Computed values

When Mg4Zn3O7 (#166) (pressure: 2 GPa) is calculated with r²SCAN, the volume per atom is 9.4 A^3/atom.